When interstitial B paired with interstitial N in Cu (#225) (108-site supercell) is calculated with PBEsol on rescaled r2SCAN geometries (remark: not checked against measurements; the lone B has another site of nearly the same energy), the E$_{bind}$ for the most energetically favourable geometry found (positive if bound) is 0.271 eV.